First-principles data

Crystal	Symmetry	Functional	Formation energy [eV per atom]
CaTaO₂N	Pmc2₁, orthorhombic	DFT (r2SCAN)	-2.67
Ag₂AlBr₅ (silver aluminum bromide)	C2/c, monoclinic	r2SCAN+rVV10	-0.79
Li7SbO6	R3	DFT (r2SCAN)	-2.00
Hg(HF)2(AsF6)2	P-1	r2SCAN+rVV10	-2.08
NaSr₄B₃N₆	Im3̄m, cubic	DFT (r2SCAN)	-1.26
Sr₃Se₂S	P3̄m1, trigonal	r2SCAN+rVV10	-2.42
GdPdP	P63/mmc	DFT (r2SCAN)	-1.35